Q: What does r2SCAN+rVV10 give for a surface Ni atom (bonded to 5 Si, and to Si of the adsorbate; 1.4 Å below the adsorbate-free surface's top heavy atom) beside reacted SiH2 (split into SiH (on Ni and Si) and H (on Ni)) on clean NiSi(010) surface (indexed in Pnma with b as the shortest axis) (surface coverage 0.89 nm⁻²) (remark: the thin slab distorts; the surface is metastable, as it has a lower form; other products may be lower)?
A: The minimum bond distance r_min(Ni–Si) is 2.29 Å, the longest Ni-Si bond distance is 2.44 Å and the interatomic distance of the Ni-Si bond (substrate to adsorbate) is 2.41 Å.